First-principles data

When Ge-Ge scission by HF2⁻(aq) (Ge model cluster: GeH(GeH3)F-GeH3) (3 added explicit waters, c(etchant) = 1 mol/L, direct no-adduct path instead of the lowest path located) is calculated with LC-ωPBE-D3(BJ)/SMD//B3LYP-D4 (remark: this method missed its lab check; rough, as a constrained structure stands in for a saddle; ωB97M-V's barriers for Ge and SiGe are far above those from measured etch rates), the Gibbs free energy barrier at 25 °C (largest rise from the reactants or any preceding minimum) is 162.1 kJ/mol.
We ran B2GP-PLYP-D3(BJ)//ωB97X-D3(BJ) on the gas-phase dissociative electron attachment e⁻ + Ge(NMe2) → Ge⁻ + NMe2 (remark: not checked against measurements) and found that its thermochemical threshold Eth(0 K) is 2.11 eV.
We ran PBE0-D3(BJ)//ωB97X-D3(BJ) on the gas-phase dissociative ionization e⁻ + Cu(NH2)(acac) → Cu(acac) + NH2⁺ + 2 e⁻ (acac: acetylacetonato) (remark: not checked against measurements; the double hybrid and the other functionals disagree) and found that its thermochemical threshold Eth(0 K) is 13.57 eV.
We ran HSE06 on r²SCAN geometries on an In atom (neighbours O at 2.02, 2.11, 2.13, 2.16 and 2.22 Å; nearest metal In at 3.12 Å; 2.3 Å from the defect) at an O vacancy (charge +1; the missing O was bonded to 3 In and 1 Ga; nearest metals Ga at 1.8 Å, In at 2.3 Å, In at 2.6 Å, In at 2.7 Å and Ga at 3.6 Å) in amorphous In-Ga mixed oxide with a molar In-to-Ga ratio of 1:1 (remark: a learned potential made the glass; this form is never the stable one in HSE06) and found that its s-orbital spin population in the atom's PAW sphere is 0.009 electrons, its p-orbital spin population in the atom's PAW sphere is 0.008 electrons and its d component of the site-projected spin magnetisation (PAW sphere) is 0.007 electrons.
When the gas-phase reaction BCl2(NEtMe) → BCl2(NHMe) + C2H4 is calculated with transition-state theory on CCSD(T)//PBE0-D3(BJ) (remark: not checked against measurements), the log10 k∞ (s⁻¹) at 200 °C is -24.9, the log10 k∞ (s⁻¹) at 300 °C is -18.1 and the log10 k∞ (s⁻¹) at 400 °C is -13.3.
When wurtzite AlN doped with Y (16.7% of all cation sites), with the dopants restricted to alternating c-planes (fully relaxed Al40Y8N48 supercell) is calculated with r²SCAN+rVV10, the mass density ρ is 3.714 g/cc, the effective polar optical phonon frequency in the plane normal to c is 596 cm-1 and the effective polar phonon frequency for E ∥ c is 554 cm-1.
When cyclo[C(C(C)(CH3))CHCHC(CH2)CHCH](ads) + O(ads) → cyclo[C(C(C)(CH2))CHCHC(CH2)CHCH](ads) + OH(ads) on Ru(0001) is calculated with r²SCAN+rVV10//rev-vdW-DF2 (remark: not checked against measurements), the reaction energy relative to isolated adsorbed species, without coadsorbate interactions is 0.82 eV.
We ran r2SCAN meta-GGA on an O atom (bonded to 3 Ga; 3.09 Å from the defect) at an O vacancy (charge +2; the missing O was bonded to 1 In and 2 Ga; nearest metals In at 2.1 Å, Ga at 2.3 Å, Ga at 2.5 Å, Ga at 2.6 Å and Ga at 3.5 Å) in amorphous In-Ga-Zn-O (In:Ga:Zn = 2:3:1) (remark: such values missed their lab check; a learned potential made the glass) and found that its C_Q(¹⁷O) is 5.14 MHz and its η (EFG) is 0.69.
When scission of AlClI* into AlI* and Cl* on γ-TiAl(110) terminated by Al is calculated with harmonic transition-state theory on RPBE//rev-vdW-DF2, the base-10 logarithm of the forward reaction rate constant in s⁻¹ at 200 °C is 9.1, the base-10 logarithm of the forward reaction rate constant in s⁻¹ at 300 °C is 9.7, the base-10 logarithm of the forward reaction rate constant in s⁻¹ at 400 °C is 10.2 and the log10 of the reverse rate constant in s⁻¹ at 300 °C, per site at unit coverages is 11.5.
We ran r²SCAN+rVV10 on the reaction Mo(C6H6)* + H2 → Mo(H2)* + C6H6 (with the co-reactant's H-H bond parted) on amorphous Al2O3 surface with 7.2 OH groups per nm² after chemisorption of Mo(C6H6)2 as Mo(C6H6)* with elimination of C6H6 (1.11 nm² supercell) (remark: not checked against measurements; one patch of a glass that a learned potential made; the precursor's own reaction is doubtful; the slab has a lower form) and found that its net reaction energy with reactants and products at infinite separation is 1.04 eV.
When the GaF3···HCl precursor complex on the gas-phase protolysis pathway to GaClF2 + HF (spin multiplicity 1) is calculated with ωB97X-D3(BJ), the entropy change from the isolated reactants at 298 K and 1 bar is -109.6 J/(mol K) and the Hirshfeld partial charge summed over the first reactant's atoms is -0.27 e.
When wurtzite AlN co-doped with Li (12.5% of cation sites) and Hf (25% of cation sites) (fully relaxed, single Al30Hf12Li6N48 SQS) is calculated with r2SCAN meta-GGA, the ε⊥(0) relative to c at fixed strain is 9.30 and the εzz (static, z ∥ c) at constant strain is 17.03.
We ran r²SCAN ΔSCF on the Ga–Ta complex (GaSn–TaSn) in rutile SnO2 (charge 0, atom: Ga with 6 O at 1.97 to 2.16 Å, part of the defect) (remark: such values missed their lab check, which had only other elements) and found that its Ga 2p core-level binding energy shift relative to substitutional Ga on the Sn site in charge state -1 is 0.74 eV, its initial-state Ga 2p binding-energy shift with respect to the Ga_Sn defect with charge -1 is 0.78 eV and its final-state relaxation contribution to the Ga 2p BE shift (reference: Ga on the Sn sublattice at charge -1) is -0.04 eV.
We ran LAK on r²SCAN geometries on an O atom (bonded to 1 In, 2 Ga and 1 Zn; to 1 In and 2 Ga without the defect; 3.91 Å from the defect) at an O vacancy holding one H (charge -1; as H on metal; the missing O was bonded to 1 In and 3 Zn; nearest metals In at 1.6 Å, In at 1.8 Å, Zn at 2.0 Å, Zn at 3.6 Å and In at 3.9 Å) in amorphous InGaZnO4 (cooled at 270 K/ps) (remark: such values missed their lab check; a learned potential made the glass; metals trap two of the electrons, and in HSE06 such forms are almost never as stable as charge +1; includes a lasting rearrangement of the glass) and found that its C_Q(¹⁷O) is 2.99 MHz.
We ran r²SCAN+rVV10 on rev-vdW-DF2 geometries on an ordered monolayer of the alkyne C14H26 (R-C≡CH → RCC* + ½ H2, R = dodecyl) on clean Cu(111) (remark: this kind of calculation missed its lab check) and found that its grafting density giving the lowest per-molecule energy (of 3.64, 4.55 and 5.21) is 3.64 molecules/nm².
We ran PBEsol + Boltzmann transport with a constant mean free path on YNiAl (P-62m) (cell and coordinates from the r²SCAN meta-GGA) (remark: the same calculation in r2SCAN missed its lab check; so anisotropic that a polycrystal's value can lie far from the mean) and found that its apparent carrier concentration from the magnitude of the mean Hall coefficient at 295 K is 11.4 ×10²² cm⁻³ and its μH(295 K) per nm of mean free path is 0.434 cm2/V·s.